DFT results

chalcopyrite AgTlSe2 [I-42d]
functional: BEEF-vdW
remark: without LO-TO splitting
maximum zone-center phonon frequency (no LO-TO splitting): 158 cm⁻¹

Ti2CuAl9 [P-3m1, No. 164]
functional: GGA-PBEsol
remark: without LO-TO splitting
maximum zone-center phonon frequency (no LO-TO splitting): 375 cm⁻¹

Ti2RuZn [P4/mmm]
functional: PET-OMat-S (machine-learned potential)
remark: without LO-TO splitting
maximum zone-center phonon frequency (no LO-TO splitting): 297 cm⁻¹

Zr2NiPb [P21/m, No. 11], in the Zr2NiGe lattice
functional: HSE
remark: without LO-TO splitting
maximum zone-center phonon frequency (no LO-TO splitting): 256 cm⁻¹

K2RbBiF6 [R3], +3% biaxial strain in the (11-20) plane, other dimensions held
functional: r²SCAN
remark: without LO-TO splitting
maximum zone-center phonon frequency (no LO-TO splitting): 415 cm⁻¹

Ta4Nb3 [P6/mmm, No. 191], -3.6% (0001) biaxial strain
functional: GGA-PBEsol
remark: without LO-TO splitting
maximum zone-center phonon frequency (no LO-TO splitting): 375 cm⁻¹

Mg5CdPt4Au2 [I4/mmm, No. 139]
functional: MACE-MPA-0 (machine-learned potential)
remark: without LO-TO splitting
maximum zone-center phonon frequency (no LO-TO splitting): 284 cm⁻¹

AlB4N4P [R3m, No. 160], under +3.6% shear between [11-20] and [1-100]
functional: GGA-PBEsol
remark: without LO-TO splitting
maximum zone-center phonon frequency (no LO-TO splitting): 1110 cm⁻¹

L12-ordered Pt3Ni, under +4.5% shear between [110] and [001]
functional: GGA-PBEsol
remark: without LO-TO splitting
maximum zone-center phonon frequency (no LO-TO splitting): 220 cm⁻¹

CdZn5SSe5 [Cm, No. 8], under +3.6% shear between [001] and [010]
functional: GGA-PBEsol
remark: without LO-TO splitting
maximum zone-center phonon frequency (no LO-TO splitting): 307 cm⁻¹

Ca4Pd [Pm-3m, No. 221]
functional: GGA-PBEsol
remark: without LO-TO splitting
maximum zone-center phonon frequency (no LO-TO splitting): 210 cm⁻¹

Sr2AuP [Fm-3m, No. 225]
functional: SOGGA
remark: without LO-TO splitting
maximum zone-center phonon frequency (no LO-TO splitting): 160 cm⁻¹

MgTlSb [P4/nmm]
functional: LDA
remark: without LO-TO splitting
maximum zone-center phonon frequency (no LO-TO splitting): 239 cm⁻¹

Hf4AlPC2 [P-6m2, No. 187]
functional: GGA-PBEsol
remark: without LO-TO splitting
maximum zone-center phonon frequency (no LO-TO splitting): 573 cm⁻¹

SrPtAl2 [R-3m, No. 166]
functional: PET-OMat-S (machine-learned potential)
remark: without LO-TO splitting
maximum zone-center phonon frequency (no LO-TO splitting): 343 cm⁻¹

CuNi5B6 [Cm, No. 8]
functional: GGA-PBEsol
remark: without LO-TO splitting
maximum zone-center phonon frequency (no LO-TO splitting): 785 cm⁻¹